| Formula | Space group | System | Functional | Result | experiment |
|---|---|---|---|---|---|
| stannite copper cadmium germanium selenide | I-42m, no. 121 | - | HSE06 | strong optical absorption onset E_onset at 10 μm⁻¹ 1.877 eV; 589 nm reflectivity 33.41 %; real part of the complex refractive index at 589 nm 3.477; optical extinction coefficient at a wavelength of 589 nm 0.917; real part of the complex refractive index at 193 nm 2.140; optical extinction coefficient at a wavelength of 193 nm 1.714 | - |
| cubic BZO | Pm-3m, no. 221 | initialized in Pm-3m symmetry | PBEsol | mean electronic dielectric constant ε∞ 4.935; n∞ (orientational average) 2.221; Δn (ne − no) 0.000 | electronic permittivity 4 |